{"formula": "RuCu4", "sg": "R-3m", "xc": "r²SCAN", "mass per unit volume [g/cc]": 9.790, "average distance from each atom to its closest neighbor [Å]": 2.532, "unit cell dimension a [Å]": 2.581, "unit cell dimension c [Å]": 31.33, "average Cu-site bond length (12 nearest neighbors) [Å]": 2.565}